Simulation summary

harmonic transition-state theory on r2SCAN+rVV10//rev-vdW-DF2 predicts that CH3C(CH)CH3(ads) → CH3C(C)CH3(ads) + H(ads) on the Ru(10-11) surface (remark: the same calculation in rev-vdW-DF2 missed its lab check on barriers) has a log10(kf/s⁻¹) at 200 °C of 12.2, a log10(kf/s⁻¹) at 300 °C of 12.5, a log10(kf/s⁻¹) at 400 °C of 12.6 and a base-10 logarithm of the per-site reverse rate constant in s⁻¹ at 300 °C and unit coverages of 5.9.

harmonic transition-state theory on RPBE//rev-vdW-DF2 gives dissociation of adsorbed SiHOC(CH3)(CHC(CH3)(O)) into acac* and SiH* on Mo(111) (acac: acetylacetonate) (remark: the barrier may be far too high, as the path may not begin at the reactant's lowest pose; no saddle, as the path falls straight to the products) a log10(kf/s⁻¹) at 200 °C of 9.7, a log10(kf/s⁻¹) at 300 °C of 10.3, a log10(kf/s⁻¹) at 400 °C of 10.7 and a base-10 logarithm of the per-site reverse rate constant in s⁻¹ at 300 °C and unit coverages of 4.9.